Calculated properties

Pb4Zr2HfTiO12 (space group Amm2) was studied in SCAN, where its electron effective mass equals 0.32 m_0.